Relaxed structures from a DFT study of the aqueous oxidation of the Si-H bond of Si(OSiH3)2(SiH3)-H (a cluster model of silicon's native oxide) by ClO⁻; 3 further explicit waters, multistep oxidation

They can include metastable forms and fragments. Learned potentials proposed many of the starting structures.

The reactants' complex (1 Cl, 16 H, 6 O and 4 Si atoms, charge -1, singlet), relaxed in B3LYP-D4 in a continuum of water:
27
pbc="F F F"
Si 2.035 1.953 2.947
O 1.069 1.817 1.623
Si 0.544 0.618 0.587
Si 2.216 0.321 -1.018
O 0.357 -0.689 1.574
Si 0.319 -2.328 1.664
H -0.75 1.142 0.11
O -0.542 -0.882 -1.268
Cl -0.208 -2.371 -2.018
O -1.158 0.87 -3.138
O -2.956 -0.903 -0.183
O -3.618 1.268 -1.841
H 2.396 3.38 3.112
H 3.271 1.147 2.776
H 1.324 1.484 4.162
H 1.819 0.927 -2.317
H 3.479 0.996 -0.595
H 2.542 -1.111 -1.235
H 0.529 -2.689 3.088
H -0.989 -2.863 1.225
H 1.406 -2.923 0.851
H -0.498 1.576 -3.087
H -0.872 0.199 -2.443
H -2.037 -0.967 -0.586
H -3.394 -1.735 -0.414
H -3.505 0.514 -1.219
H -2.781 1.248 -2.356

The products' complex (1 Cl, 16 H, 6 O and 4 Si atoms, charge -1, singlet), relaxed in B3LYP-D4 in a continuum of water:
27
pbc="F F F"
Si 1.606 1.034 1.6
O 0.098 0.851 0.925
Si -0.979 -0.367 0.649
Si -1.888 -1.156 2.654
O -0.114 -1.537 -0.128
Si 0.12 -3.176 -0.205
H -2.031 0.512 -1.211
O -2.192 0.179 -0.287
Cl -1.644 1.257 -3.097
O 1.113 -0.185 -2.483
O -0.305 3.137 -0.897
O 2.277 2.29 -1.787
H 1.937 2.474 1.556
H 2.601 0.244 0.841
H 1.565 0.561 3.004
H -0.8 -1.645 3.539
H -2.833 -2.272 2.391
H -2.613 -0.057 3.342
H -0.316 -3.789 1.073
H -0.669 -3.734 -1.327
H 1.562 -3.42 -0.428
H 0.262 0.22 -2.766
H 0.877 -0.672 -1.673
H -0.297 2.489 -0.168
H -0.763 2.657 -1.622
H 1.454 2.72 -1.472
H 1.972 1.386 -2.023

An intermediate (1 Cl, 16 H, 6 O and 4 Si atoms, charge -1, singlet), relaxed in B3LYP-D4 in a continuum of water:
27
pbc="F F F"
Si -1.977 2.125 2.251
O -1.176 0.835 1.647
Si -0.028 0.338 0.534
Si -0.411 0.836 -1.76
O -0.828 -1.23 0.247
Si -2.338 -1.733 0.644
H 1.155 -0.313 1.149
O 0.858 1.959 0.475
Cl 1.573 2.546 1.96
O 3.15 -1.328 -1.586
O 0.994 -2.886 -0.881
O 3.189 1.428 -1.077
H -3.429 1.814 2.261
H -1.76 3.343 1.43
H -1.542 2.393 3.644
H -1.884 0.74 -1.986
H 0.019 2.153 -2.303
H 0.216 -0.209 -2.619
H -3.383 -0.779 0.193
H -2.496 -1.941 2.107
H -2.571 -3.035 -0.034
H 2.364 -1.871 -1.326
H 3.213 -1.433 -2.548
H 0.299 -2.326 -0.449
H 1.261 -3.522 -0.2
H 3.139 0.456 -1.224
H 2.393 1.643 -0.548
